Crystal	Symmetry	Theory	Result
C14H19N3	P21	r2SCAN + SOC	SOC-induced valence-band spin splitting 0.00 meV; conduction-band spin splitting Δ_c 0.00 meV
Ge1 N1 V3	Cmcm, #63	r²SCAN	⟨q_Bader⟩(V) 1.03 e; ⟨q_Bader⟩(Ge) -1.31 e; ⟨q_Bader⟩(N) -1.76 e
BaZn2Al6	P4/mmm	r²SCAN	5d-projected local density of states at the Fermi level per eV per barium atom 0.27; 3d-projected local density of states at the Fermi level per eV per zinc atom 0.010; 3p-projected local density of states at the Fermi level per eV per aluminum atom 0.26
Rb2HgGeBr6	R-3	r2SCAN+rVV10	first-neighbor distance r(Ge–Br) 2.74 Å; first-neighbor distance r(Hg–Br) 2.79 Å; first-neighbor distance r(Rb–Br) 3.47 Å